DFT results

HSE06 run on non-crystalline silicon-nitrogen-oxygen (40 at.% Si, 40 at.% N and 20 at.% O), Fe on the Si site (Fe_Si) (remark: this method failed its lab check in oxides; a learned potential made the glass; the carrier often lies away from the defect) finished: CTL standard deviation across sites, (+1/0), relative to E_VBM = 0.56 eV